Computed values

| compound | symmetry | system | expt. | method | remark | result |
|---|---|---|---|---|---|---|
| TiMoS2Se2 | P3m1, No. 156 | - | - | r2SCAN+rVV10 | - | electronic density of states near the Fermi level (within about 0.4 eV) 0.265 states/eV per atom |
| CsCl-type IrAl | - | neutral V_Ir, cell size N_atoms = 32 | - | GGA-PBEsol | doubtful | electronic density of states near the Fermi level (within about 0.4 eV) 0.204 states/eV per atom |
| Hf3Ta2C5 | Immm, No. 71 | - | - | r²SCAN | - | electronic density of states near the Fermi level (within about 0.4 eV) 0.226 states/eV per atom |
| YNi4B | P6/mmm, No. 191 | - | - | GGA-PBEsol | - | electronic density of states near the Fermi level (within about 0.4 eV) 0.558 states/eV per atom |
| Sr8GaHg7 | I4/mmm | close pair | - | r²SCAN | - | electronic density of states near the Fermi level (within about 0.4 eV) 0.634 states/eV per atom; pair interaction energy E_int (negative values indicate attraction) 0.002 eV |
| TaNbSe2Te2 | P-6m2, No. 187 | Ga_Nb, on 1 of 4 sublattice sites | - | GGA-PBE | - | electronic density of states near the Fermi level (within about 0.4 eV) 0.713 states/eV per atom |
| Hf2CN | P-1, No. 2 | Ti_Hf (next to 2 C and 4 N), on 1 of 16 sublattice sites | - | GGA-PBEsol | - | electronic density of states near the Fermi level (within about 0.4 eV) 0.237 states/eV per atom |
| Hf3InN4 | Pm-3m, No. 221 | - | - | GGA-PBEsol | - | electronic density of states near the Fermi level (within about 0.4 eV) 0.273 states/eV per atom |
| TaV2C3 | P-62c, No. 190 | - | - | GGA-PBE | - | electronic density of states near the Fermi level (within about 0.4 eV) 0.649 states/eV per atom; near-EF spin polarization 0.90 %; highest spin moment of any atom 1.051 μ_B |
| CaAl2Si2 | P-3m1, No. 164 | Ga_Si, doped with 8.33% gallium | - | GGA-PBEsol | - | electronic density of states near the Fermi level (within about 0.4 eV) 0.192 states/eV per atom |
| HfTiC2 | R-3m, No. 166 | neutral V_Ti, cell size N_atoms = 28 | - | GGA-PBE | - | electronic density of states near the Fermi level (within about 0.4 eV) 0.285 states/eV per atom |
| AuCu3-type LaPb3 | - | - | - | rSCAN | doubtful: the average over energy may be far from the value at the Fermi level itself, and can even change the other way | electronic density of states near the Fermi level (within about 0.4 eV) 0.587 states/eV per atom |
| bcc Fe | Im-3m | Hf substituting for Fe, 12.5% Hf | - | LDA | - | electronic density of states near the Fermi level (within about 0.4 eV) 0.866 states/eV per atom; near-EF spin polarization 15.20 %; total spin magnetic moment of the cell 13.08 μ_B; highest spin moment of any atom 2.183 μ_B |
| Cr2Te3 | R-3 | - | Cr2Te3 (P-31c): ordered moment 2.1 μB (for Cr, neutron diffraction) | GGA-PBE | - | electronic density of states near the Fermi level (within about 0.4 eV) 0.333 states/eV per atom; near-EF spin polarization 29.62 %; highest spin moment of any atom 3.192 μ_B |
| PtTl2 | I4/mcm, No. 140 | neutral H_i, cell size N_atoms = 24 | - | GGA-PBE | - | electronic density of states near the Fermi level (within about 0.4 eV) 0.431 states/eV per atom |
| Au | Fm-3m, No. 225 | neutral H_i, cell size N_atoms = 27 | - | r2SCAN+D3(BJ) | doubtful | electronic density of states near the Fermi level (within about 0.4 eV) 0.288 states/eV per atom |